First-principles data

amorphous SiBCN with 8 at.% H (Si$_{28}$B$_{24}$N$_{54}$C$_8$H$_{10}$ model), reaction B-C + H2O → B-OH + H-C of one molecule with one B-C bond, at one 1.55 Å bond picked as typical, with the attacked B bonded to 2 N and 1 C, and the leaving C to 2 B and 2 Si at angles of 99°, 111° and 118° to the bond / r2SCAN on r2SCAN+rVV10 geometries (remark: barely checked against measurements; the glass is a bond-switching model; this glass's gap and easiest reactions may be those of defects; probably about 0.2 eV too low, to judge by coupled cluster on molecules) / energy of the activated complex relative to the free gas and the bare glass: 1.61 eV / transition-state energy above the molecule's lowest state beside the bond: 2.05 eV
AsOCl$_3$ → AsCl$_3$ + O (gas phase) / r2SCAN-D4//ωB97X-D3(BJ) (remark: not checked against measurements) / bond strength (BDE, 0 K): 3.07 eV